Computed values

Task: estimate the r2SCAN result for an O atom (bonded to 1 In, 1 Ga and 2 Zn; 3.97 Å from the defect) at interstitial H (charge +1; as a hydroxyl; nearest metals Ga at 2.4 Å, Zn at 2.6 Å, In at 2.6 Å, Ga at 3.1 Å and Ga at 3.5 Å) in In-Ga-Zn oxide (amorphous, 1:1:4 metal atomic ratio) (remark: such values missed their lab check; a learned potential made the glass; the sign means little, as η is near 1).
Answer: ¹⁷O C_Q 2.81 MHz and quadrupole asymmetry parameter η 0.98

Q: What does HSE06 on r2SCAN geometries give for an O atom (bonded to 1 In, 1 Ga and 2 Zn; 3.83 Å from the defect) at interstitial H (charge -1; as H on metal; nearest metals Zn at 1.7 Å, Zn at 1.9 Å, In at 2.2 Å, Zn at 2.7 Å and Ga at 3.5 Å) in In-Ga-Zn oxide (amorphous, 1:1:2 metal atomic ratio) (remark: such values missed their lab check; a learned potential made the glass; usually not the lowest form at this charge)?
A: The ¹⁷O C_Q is 3.09 MHz.

Q: What does r2SCAN with semicore states give for an O atom (bonded to 2 In and 1 Ga at 1.85 to 2.25 Å) in a-In-Ga-O (cation ratio In:Ga = 3:1) (pristine structure from quench run 3) (remark: such values missed their lab check; a learned potential made the glass; the sign means little, as η is near 1)?
A: The ¹⁷O C_Q is -3.27 MHz.

Task: estimate the LAK on r2SCAN geometries result for an O atom (bonded to 1 In, 1 Ga and 1 Zn; to 1 In, 1 Ga and 2 Zn without the defect; 3.47 Å from the defect) at an O vacancy holding one H (charge +1; as H on metal; the missing O was bonded to 1 In and 2 Zn; nearest metals Zn at 1.8 Å, In at 2.2 Å, Zn at 2.3 Å, In at 2.8 Å and Ga at 3.1 Å) in a-InGaZnO4 cooled at a rate of 270 × 10¹² K/s (remark: such values missed their lab check; a learned potential made the glass; includes a lasting rearrangement of the glass).
Answer: ¹⁷O C_Q 3.56 MHz

Q: What does HSE06 on r2SCAN geometries give for an O atom (bonded to 1 In and 2 Zn at 1.92 to 2.01 Å) in In-Ga-Zn oxide (amorphous, 1:3:2 metal atomic ratio) (pristine structure from quench run 1) (remark: such values missed their lab check; a learned potential made the glass)?
A: The ¹⁷O C_Q is 5.51 MHz.

Task: estimate the HSE06 on r2SCAN geometries result for an O atom (bonded to 2 Ga and 1 Zn; 2.92 Å from the defect) at an O vacancy holding two H (charge 0; as two H on metals; the missing O was bonded to 3 Ga; nearest metals Ga at 1.9 Å, Ga at 2.0 Å, Ga at 2.4 Å, Ga at 3.3 Å and Ga at 3.4 Å) in a-Ga-Zn-O (cation ratio Ga:Zn = 2:1) (remark: such values missed their lab check; a learned potential made the glass).
Answer: ¹⁷O C_Q 5.59 MHz

Q: What does r2SCAN give for an O atom (bonded to 1 In, 1 Ga and 1 Zn; 1.89 Å from the defect) at interstitial H (charge +1; as a hydroxyl; nearest metals Ga at 2.4 Å, In at 2.7 Å, In at 2.8 Å, Ga at 2.9 Å and Zn at 3.0 Å) in amorphous In-Ga-Zn oxide (In:Ga:Zn = 2:1:1) (remark: such values missed their lab check; a learned potential made the glass)?
A: The ¹⁷O C_Q is 2.96 MHz and the quadrupole asymmetry parameter η is 0.74.

Task: estimate the HSE06 on r2SCAN geometries result for an O atom (bonded to 2 In and 1 Zn; 2.57 Å from the defect) at interstitial H (charge -1; as a hydroxyl; nearest metals Zn at 2.4 Å, Zn at 2.5 Å, In at 2.8 Å, In at 2.9 Å and In at 2.9 Å) in In-Ga-Zn oxide (amorphous, 2:2:1 metal atomic ratio) (remark: such values missed their lab check; a learned potential made the glass; metals trap two of the electrons, and in HSE06 such forms are almost never as stable as charge +1; includes a lasting rearrangement of the glass).
Answer: ¹⁷O C_Q 5.95 MHz

Q: What does r2SCAN give for an O atom (bonded to 3 In; 3.65 Å from the defect) at interstitial H (charge -1; as H on metal; nearest metals In at 1.9 Å, In at 2.0 Å, In at 2.7 Å, In at 2.9 Å and In at 3.4 Å) in a-In-Zn-O (cation ratio In:Zn = 5:1) (remark: such values missed their lab check; a learned potential made the glass; usually not the lowest form at this charge; includes a lasting rearrangement of the glass)?
A: The ¹⁷O C_Q is 3.75 MHz and the quadrupole asymmetry parameter η is 0.86.

Task: estimate the r2SCAN result for an O atom (bonded to 5 Zn; 3.12 Å from the defect) at interstitial H (charge +1; as a hydroxyl; nearest metals Zn at 2.4 Å, Zn at 2.5 Å, Zn at 2.5 Å, Zn at 2.6 Å and Zn at 2.6 Å) in a-Ga-Zn-O (cation ratio Ga:Zn = 1:5) (remark: such values missed their lab check; a learned potential made the glass).
Answer: ¹⁷O C_Q -2.04 MHz and quadrupole asymmetry parameter η 0.69

Q: What does r2SCAN give for an O atom (bonded to 1 In, 1 Ga and 1 Zn at 1.82 to 2.06 Å) in In-Ga-Zn oxide (amorphous, 2:1:2 metal atomic ratio) (pristine structure from quench run 1) (remark: such values missed their lab check; a learned potential made the glass; the sign means little, as η is near 1)?
A: The ¹⁷O C_Q is 5.03 MHz and the quadrupole asymmetry parameter η is 0.91.

Q: What does HSE06 on r2SCAN geometries give for an O atom (bonded to 2 In and 1 Ga; 3.12 Å from the defect) at an O vacancy (charge 0; the missing O was bonded to 3 In and 1 Ga; nearest metals Ga at 1.7 Å, In at 2.0 Å, In at 2.5 Å, In at 2.7 Å and In at 3.2 Å) in a-In-Ga-O (cation ratio In:Ga = 1:1) (remark: such values missed their lab check; a learned potential made the glass; it may ionize in a larger cell)?
A: The ¹⁷O C_Q is 6.02 MHz.

Task: estimate the HSE06 on r2SCAN geometries result for an O atom (bonded to 3 In and 1 Zn; 3.58 Å from the defect) at an O vacancy holding two H (charge 0; as two H on metals; the missing O was bonded to 2 In and 1 Zn; nearest metals In at 2.1 Å, In at 2.1 Å, Zn at 2.2 Å, In at 3.2 Å and Zn at 3.2 Å) in amorphous In-Ga-Zn oxide (In:Ga:Zn = 5:1:3) (remark: such values missed their lab check; a learned potential made the glass).
Answer: ¹⁷O C_Q -1.40 MHz

Q: What does r2SCAN give for an O atom (bonded to 3 In and 1 Ga; 3.74 Å from the defect) at an O vacancy (charge 0; the missing O was bonded to 1 In and 2 Ga; nearest metals Ga at 2.0 Å, In at 2.1 Å, Ga at 2.3 Å, In at 2.4 Å and In at 3.2 Å) in a-In-Ga-O (cation ratio In:Ga = 2:1) (remark: such values missed their lab check; a learned potential made the glass)?
A: The ¹⁷O C_Q is -1.69 MHz and the quadrupole asymmetry parameter η is 0.79.

Q: What does LAK on r2SCAN geometries give for an O atom (bonded to 3 Ga; 3.20 Å from the defect) at interstitial H (charge -1; as a hydroxyl; nearest metals Ga at 2.3 Å, Zn at 2.8 Å, Ga at 3.0 Å, Ga at 3.1 Å and Ga at 3.1 Å) in a-Ga-Zn-O (cation ratio Ga:Zn = 5:1) (remark: such values missed their lab check; a learned potential made the glass; metals trap two of the electrons, and in HSE06 such forms are almost never as stable as charge +1)?
A: The ¹⁷O C_Q is 4.77 MHz.

Task: estimate the LAK on r2SCAN geometries result for an O atom (bonded to 3 In and 1 Zn; 3.75 Å from the defect) at an O vacancy (charge 0; the missing O was bonded to 3 In and 1 Ga; nearest metals In at 2.1 Å, In at 2.1 Å, Ga at 2.2 Å, In at 2.4 Å and In at 2.6 Å) in amorphous In-Ga-Zn oxide (In:Ga:Zn = 3:1:1) (remark: such values missed their lab check; a learned potential made the glass; it may ionize in a larger cell).
Answer: ¹⁷O C_Q 2.14 MHz

Q: What does r2SCAN give for an O atom (bonded to 3 Ga at 1.86 to 1.89 Å) (the 2nd highest in coupling of 3 such) in amorphous Ga2O3 (pristine structure from quench run 1) (remark: such values missed their lab check; a learned potential made the glass)?
A: The ¹⁷O C_Q is 5.97 MHz and the quadrupole asymmetry parameter η is 0.37.

Q: What does LAK on r2SCAN geometries give for an O atom (bonded to 3 In and 1 Zn; 2.62 Å from the defect) at an O vacancy (charge +2; the missing O was bonded to 2 In and 2 Zn; nearest metals Zn at 2.1 Å, In at 2.4 Å, In at 2.5 Å, Zn at 2.5 Å and In at 3.2 Å) in amorphous In-Ga-Zn oxide (In:Ga:Zn = 3:1:2) (remark: such values missed their lab check; a learned potential made the glass)?
A: The ¹⁷O C_Q is -3.50 MHz.

Task: estimate the LAK on r2SCAN geometries result for an O atom (bonded to 2 In and 1 Ga at 1.85 to 2.19 Å) in In-Ga-Zn oxide (amorphous, 4:1:1 metal atomic ratio) (pristine structure from quench run 2) (remark: such values missed their lab check; a learned potential made the glass).
Answer: ¹⁷O C_Q 4.10 MHz

Task: estimate the r2SCAN with semicore states result for an O atom (bonded to 1 In and 3 Zn at 1.94 to 2.11 Å) in a-In-Zn-O (cation ratio In:Zn = 1:3) (pristine structure from quench run 1) (remark: such values missed their lab check; a learned potential made the glass).
Answer: ¹⁷O C_Q 4.30 MHz

Task: estimate the r2SCAN with semicore states result for an O atom (bonded to 1 In and 3 Zn at 2.03 to 2.21 Å) in amorphous In-Zn oxide (In:Zn = 1:5) (defect-free, quenched sample 2) (remark: such values missed their lab check; a learned potential made the glass).
Answer: ¹⁷O C_Q -2.06 MHz

Q: What does LAK on r2SCAN geometries give for an O atom (bonded to 3 In at 2.06 to 2.12 Å) in amorphous In-Zn oxide (In:Zn = 2:1) (defect-free, quenched sample 2) (remark: such values missed their lab check; a learned potential made the glass)?
A: The ¹⁷O C_Q is 3.55 MHz.

Q: What does LAK on r2SCAN geometries give for an O atom (bonded to 3 In and 1 Ga; 3.36 Å from the defect) at interstitial H (charge -1; as a hydroxyl; nearest metals Ga at 2.3 Å, In at 2.4 Å, Ga at 2.6 Å, Zn at 2.6 Å and In at 2.6 Å) in In-Ga-Zn oxide (amorphous, 1:2:1 metal atomic ratio) (remark: such values missed their lab check; a learned potential made the glass; metals trap two of the electrons, and in HSE06 such forms are almost never as stable as charge +1; includes a lasting rearrangement of the glass)?
A: The ¹⁷O C_Q is -2.60 MHz.

Task: estimate the r2SCAN with semicore states result for an O atom (bonded to 3 In at 2.05 to 2.16 Å) in In-Ga-Zn oxide (amorphous, 2:3:1 metal atomic ratio) (pristine structure from quench run 2) (remark: such values missed their lab check; a learned potential made the glass).
Answer: ¹⁷O C_Q 5.84 MHz

Task: estimate the r2SCAN result for an O atom (bonded to 2 In and 1 Ga; 3.00 Å from the defect) at an O vacancy (charge +2; the missing O was bonded to 3 In; nearest metals In at 2.3 Å, In at 2.5 Å, In at 3.0 Å, In at 3.2 Å and In at 3.5 Å) in In-Ga-Zn oxide (amorphous, 10:1:1 metal atomic ratio) (remark: such values missed their lab check; a learned potential made the glass).
Answer: ¹⁷O C_Q 5.43 MHz and quadrupole asymmetry parameter η 0.51

Task: estimate the LAK on r2SCAN geometries result for an O atom (bonded to 2 In and 1 Ga; 3.93 Å from the defect) at an O vacancy holding two H (charge +2; as one H on metal and a hydroxyl; the missing O was bonded to 1 In and 2 Ga; nearest metals Ga at 1.8 Å, In at 2.1 Å, Ga at 2.2 Å, In at 3.3 Å and Ga at 3.6 Å) in a-In-Ga-O (cation ratio In:Ga = 1:2) (remark: such values missed their lab check; a learned potential made the glass; the structure isn't a minimum in HSE06).
Answer: ¹⁷O C_Q 5.58 MHz

Q: What does LAK on r2SCAN geometries give for an O atom (bonded to 4 In at 2.20 to 2.40 Å) in In-Ga-Zn oxide (amorphous, 4:2:3 metal atomic ratio) (pristine structure from quench run 3) (remark: such values missed their lab check; a learned potential made the glass)?
A: The ¹⁷O C_Q is -2.36 MHz.

Task: estimate the LAK on r2SCAN geometries result for an O atom (bonded to 4 In at 2.11 to 2.30 Å) (the higher in coupling of 2 such) in amorphous In2O3 (pristine structure from quench run 3) (remark: such values missed their lab check; a learned potential made the glass).
Answer: ¹⁷O C_Q 2.08 MHz